Simulation summary

Task: estimate the r2SCAN result for AlIn₂Sb₃ (space group P3m1).
Answer: volume 33.2 Å³ per atom

Task: estimate the HSE06 result for Ga4AlAs2Bi3 (space group Imm2).
Answer: calculated band gap 0.00 eV